La2AsTe in Pmmn / HSE03 / Debye temperature from elastic constants: 246.9 K
SrCaPtAu, (110) film, about 8 Å thick / r2SCAN (remark: doubtful) / near-Fermi-level density of states (DOS, window half-width ≈ 0.2 eV): 0.408 states/eV per atom